DFT results

## LiCePO (P4/nmm, no. 129)
DFT-r2SCAN results
conduction-band effective mass: 17.00 mₑ

## Rb3LaPu2O9 (P3m1, no. 156)
DFT-r2SCAN results
conduction-band effective mass: 22.00 mₑ

## CsVN2 (Fd-3m, no. 227)
DFT-r2SCAN results
conduction-band effective mass: 0.38 mₑ

## PaCl5 (C2/c)
r2SCAN+rVV10 results
conduction-band effective mass: 32.00 mₑ

## Na2(IO3)(OH) (Pmn21)
DFT-r2SCAN results
conduction-band effective mass: 1.50 mₑ

## NaIF4 (I4/mcm, no. 140)
DFT-r2SCAN results
conduction-band effective mass: 1.30 mₑ

## KSrHgSb (F-43m, no. 216)
r2SCAN+rVV10 results
conduction-band effective mass: 0.23 mₑ

## Mg3NpZr2N6 (C2/m, no. 12)
DFT-r2SCAN results
conduction-band effective mass: 0.46 mₑ

## RaLaCrTiO6 (F-43m, no. 216)
r2SCAN+U results
conduction-band effective mass: 1.00 mₑ

## KMnICl2 (P21/m, no. 11)
r2SCAN+U+rVV10 results
conduction-band effective mass: 7.30 mₑ

## Cs3AuI2 (Immm, no. 71)
r2SCAN+rVV10 results
conduction-band effective mass: 0.80 mₑ

## AuOCl (R-3)
DFT-r2SCAN results
conduction-band effective mass: 1.20 mₑ

## AcAlWO6 (P-31c)
DFT-r2SCAN results
conduction-band effective mass: 1.50 mₑ

## Rb2Pa(BO3)2 (R-3m)
DFT-r2SCAN results
conduction-band effective mass: 2.00 mₑ

## Ba2SrWO6 (R-3, no. 148)
DFT-r2SCAN results
conduction-band effective mass: 0.89 mₑ

## K2NiVS4 (Fddd, no. 70)
r2SCAN+rVV10 results
conduction-band effective mass: 9.10 mₑ

## Na4PoSe (P4/mmm, no. 123)
r2SCAN+rVV10 results
conduction-band effective mass: 0.22 mₑ

## K3Sr2AmO6 (C2/m)
DFT-r2SCAN results
conduction-band effective mass: 6.80 mₑ

## GaPaV2O8 (Cmmm, no. 65)
DFT-r2SCAN results
conduction-band effective mass: 15.00 mₑ

## AsI3 (P-31m, no. 162)
r2SCAN+rVV10 results
conduction-band effective mass: 0.77 mₑ

## Tb7MnBr12 (R-3)
r2SCAN+rVV10 results
conduction-band effective mass: 6.40 mₑ

## CaThN2 (I41/amd, no. 141)
DFT-r2SCAN results
conduction-band effective mass: 0.42 mₑ

## CrTe2I (C2/m, no. 12)
r2SCAN+rVV10 results
conduction-band effective mass: 1.10 mₑ

## GaAlAsP (R3m)
DFT-r2SCAN results
conduction-band effective mass: 0.29 mₑ